First-principles data

## Bi, (0001)-oriented film, about 8 Å thick
WC results
theoretical band gap: 0.00 eV

## HfSnO4 in Cmmm, neutral O vacancy (next to 1 Hf and 2 Sn), 24-atom cell, from the pure elements
MACE-MPA-0 (machine-learned potential) results
formation energy: 4.61 eV

## CdO in Fm-3m, (001) surface, 4.7 Å film
DFT (PBE) results
remark: doubtful: it includes the strain energy of another functional's geometry
surface energy per unit area: 0.46 J/m^2
expt.: CdO (Fm-3m): mean surface energy = 0.5 J/m² (rough surface enthalpy from heat of dissolution of powder, heat of solution calorimetry)

## Rb2LiAu3 in P-3m1
DFT (PBE) results
electron effective mass: 0.44 m0

## (001)-oriented rock-salt SnTe surface, 9.4 Å film
DFT (PBE) results
theoretical band gap: 0.22 eV
expt.: bulk SnTe (rock-salt, Fm-3m): band gap = 0.3 eV (0 K, direct)

## Ga4TeSe3 in P3m1
r2SCAN+D3(BJ) results
remark: doubtful: it includes the strain energy of another functional's geometry
ΔEf: -0.60 eV per atom

## LaYAl2O6 in R32
DFT (PBE) results
remark: doubtful
reciprocal of the direction-averaged inverse hole effective mass: 1.023 m0

## SrPd2Ge2 in I4/mmm, As_{Ge} center, 1 in 10
PET-MAD-S 1.6 (machine-learned potential) results
substitution energy E_sub: -0.39 eV

## InGa2Al3N6 in Pm, V_{Al}× center (site 2 of 3), 24-atom cell
r2SCAN+D3(BJ)-ATM results
net magnetic moment of the simulation cell (spin only): 3 μ_B
maximum local spin moment: 0.592 μ_B

## (001)-oriented Co surface in Fd-3m, 5.9 Å film
DFT (PBE) results
remark: doubtful: it includes the strain energy of another functional's geometry
surface energy per unit area: 2.76 J/m^2
expt.: Co (Fm-3m): mean surface energy = 1.95 J/m² (solid at melting point)

## (11-20)-oriented Sn3Ge2Si surface in P3m1, 6.4 Å film, hydrogen-capped
DFT (PBEsol) results
CBM depth below vacuum: 3.68 eV

## Ga2Al4PAs5 in Cm, neutral Al vacancy (site 4 of 4), 36-atom cell
AM05 results
remark: doubtful
net magnetic moment of the simulation cell (spin only): 0.248 μ_B
maximum local spin moment: 0.040 μ_B